First-principles data

Calculations on Ni2GeSi(100) (space group Pmn2_1, no. 31) (10.2 Å thick) with PBE yield a computed bandgap of 0.00 eV.